DFT results

Calculations on Si-site Os in α-quartz SiO₂ (charge +1, spin 1/2, about C2 symmetry, nucleus: Os with 4 O at 1.80 to 1.83 Å, part of the defect and with the most spin) with DFT-HSE06 (remark: transition-metal guests' couplings missed their lab check; much of the isotropic part may be the PAW potential's error; the PAW potential made test molecules' isotropic parts too large; the orbital term is left out, and may be large; the isotropic part lacks core polarization; in a test radical the isotropic part was over 25% off the all-electron value) yield a ¹⁸⁹Os isotropic hyperfine coupling constant of -469 MHz.